Computed values

When PtMgSm [P-62m, hexagonal] is calculated with r2SCAN, the formation energy is -0.99 eV/atom.